[MS-PBEl] Sc2PN (space group P4/mmm, No. 123), 1.5 GPa: near-Fermi-level density of states (DOS, window half-width ≈ 0.2 eV) = 0.062 states/eV per atom
[TM] Ag3SO4F (space group P-43m, No. 215): calculated direct band gap = 1.704 eV
[HSE06] ordered Ge0.5Si2.5C (space group Amm2, No. 38), 4.5 GPa: near-Fermi-level density of states (DOS, window half-width ≈ 0.2 eV) = 0.048 states/eV per atom
[PBEsol] RuCu8 (space group I4/mmm, No. 139), 3 GPa (remark: without LO-TO splitting): highest-frequency Γ mode without LO–TO splitting = 248 1/cm
[SevenNet-l3i5 (machine-learned potential)] SrCaPtAl (space group R3m, No. 160): elastic tensor component C44 = 5.00 GPa, νH = 0.336, longitudinal sound speed in the polycrystalline material = 2.597 km/s, isotropic aggregate VS = 1.292 km/s, Debye temperature derived from elastic moduli = 135.6 K
[r2SCAN] ScIrCo4 (space group F-43m, No. 216): heat of formation = -0.3 eV atom⁻¹
[PET-OMat-S (machine-learned potential)] RhSc2AlS6 (space group R-3, No. 148): incompressibility = 69 GPa
[SevenNet-0 (machine-learned potential)] VPd2Al (space group Fm-3m, No. 225) (remark: not the ground state; without LO-TO splitting): highest-frequency Γ mode without LO–TO splitting = 197 1/cm